DFT (r2SCAN) predicts that ordered Cd₀.₅Hg₀.₅S (C2) has a distance from S to its farthest first-shell neighbor of 2.761 Å.
r2SCAN+D3(BJ) predicts that As₄S₃O (P1) (under biaxial strain of +3% in the (001) plane) has a distance from S to its farthest first-shell neighbor of 2.352 Å and an out-of-plane strain normal to (001) of -1.820 %.
DFT (r2SCAN) gives Ga2S3 (Imm2) a distance from S to its farthest first-shell neighbor of 2.322 Å.
DFT (PBEsol) predicts that monoclinic Cu₂SnS₃ (under uniaxial strain of -1% in the [001] direction) has a distance from S to its farthest first-shell neighbor of 2.519 Å and a mean strain normal to the load axis of 0.332 %.
DFT (r2SCAN) predicts that HgZnSTe (I2₁2₁2₁) has a distance from S to its farthest first-shell neighbor of 2.612 Å.
DFT (r2SCAN) predicts that La4S2TeSeH4 (C2/m) (+1.5% biaxial strain in the (010) plane) has a distance from S to its farthest first-shell neighbor of 3.135 Å and an out-of-plane strain normal to (010) of -0.813 %.
DFT (r2SCAN) predicts that BaMg₂SeS₂ (Immm) (under uniaxial strain of +3% in the [001] direction) has a distance from S to its farthest first-shell neighbor of 2.614 Å and a mean strain normal to the load axis of -0.707 %.
DFT (PBEsol) gives ordered SnS₀.₄Te₀.₆ (Cm) (under biaxial strain of +2% in the (001) plane) a distance from S to its farthest first-shell neighbor of 3.099 Å and an out-of-plane strain normal to (001) of -1.932 %.
r2SCAN+rVV10 gives TeS₂ (C2) (under 4 GPa pressure) a distance from S to its farthest first-shell neighbor of 2.076 Å and a volume change of -15.12 %.
DFT (r2SCAN) predicts that α-SnS (Pnma) (under biaxial strain of +2.4% in the (010) plane) has a distance from S to its farthest first-shell neighbor of 2.640 Å.
DFT (r2SCAN) gives PbCd₂S₃ (lead cadmium sulfide) (Imm2) (under uniaxial strain of +1.5% in the [001] direction) a distance from S to its farthest first-shell neighbor of 2.805 Å and a mean strain normal to the load axis of -0.653 %.
DFT (PBEsol) predicts that MnP-type VS (under biaxial strain of -1% in the (001) plane) has a distance from S to its farthest first-shell neighbor of 2.472 Å and an out-of-plane strain normal to (001) of 0.886 %.
hybrid DFT (HSE06) gives MgPb₅SSe₅ (P2/m) (under biaxial strain of +1.5% in the (001) plane) a distance from S to its farthest first-shell neighbor of 3.033 Å and an out-of-plane strain normal to (001) of -1.437 %.
hybrid DFT (HSE06) gives Ag6AsPS8 (Pm) (-0.8% uniaxial strain along [100]) a distance from S to its farthest first-shell neighbor of 2.591 Å and a mean strain normal to the load axis of 0.260 %.
DFT (r2SCAN) predicts that AgAlS₂ (silver aluminum sulfide) (Pna2₁) (under 2 GPa pressure) has a distance from S to its farthest first-shell neighbor of 2.556 Å and a volume change of -2.693 %.
hybrid DFT (HSE06) gives Cd₃ZnS₃Te (Pm) (under biaxial strain of -1% in the (010) plane) a distance from S to its farthest first-shell neighbor of 2.561 Å and an out-of-plane strain normal to (010) of 1.003 %.
DFT (r2SCAN) gives SrCa₂SSe₂ (Immm) a distance from S to its farthest first-shell neighbor of 2.987 Å.
DFT (r2SCAN) predicts that Ag₂In₂Se₃S (Pm) (under uniaxial strain of -1% in the [010] direction) has a distance from S to its farthest first-shell neighbor of 2.496 Å and a mean strain normal to the load axis of 0.404 %.
DFT (r2SCAN) predicts that ordered SnS₁.₅Se₀.₅ (Ima2) (under biaxial strain of -3% in the (001) plane) has a distance from S to its farthest first-shell neighbor of 2.597 Å and an out-of-plane strain normal to (001) of 1.742 %.
r2SCAN+D3(BJ) predicts that SnPtS₂Se₂ (C2/m) (under uniaxial strain of +0.8% in the [001] direction) has a distance from S to its farthest first-shell neighbor of 2.576 Å and a mean strain normal to the load axis of -0.275 %.
DFT (r2SCAN) predicts that Hg₃ZnS₂Te₂ (Pmm2) (under biaxial strain of -2.4% in the (001) plane) has a distance from S to its farthest first-shell neighbor of 2.584 Å and an out-of-plane strain normal to (001) of 3.358 %.
DFT (r2SCAN) predicts that Sr₂HfS₄ (strontium hafnium sulfide) (Pbam) (under uniaxial strain of +0.5% in the [010] direction) has a distance from S to its farthest first-shell neighbor of 2.635 Å and a mean strain normal to the load axis of -0.156 %.
DFT (r2SCAN) gives PbSnSSe (P2/m) (under biaxial strain of -1.6% in the (010) plane) a distance from S to its farthest first-shell neighbor of 3.029 Å and an out-of-plane strain normal to (010) of 1.370 %.
DFT (r2SCAN) predicts that Cu2Sc2STe3 (C2) (+0.5% biaxial strain in the (100) plane) has a distance from S to its farthest first-shell neighbor of 2.437 Å and an out-of-plane strain normal to (100) of -0.404 %.
DFT (r2SCAN) predicts that ordered In₀.₅Ga₀.₅S (Pmn2₁) (under uniaxial strain of -0.8% in the [010] direction) has a distance from S to its farthest first-shell neighbor of 2.533 Å and a mean strain normal to the load axis of 0.603 %.
HSE06+D3 gives Au2N2C2SO (Pm) (+3% biaxial strain in the (001) plane) a distance from S to its farthest first-shell neighbor of 1.555 Å.
DFT (r2SCAN) predicts that Bi₂O₂S (Pnnm) has a distance from S to its farthest first-shell neighbor of 3.922 Å.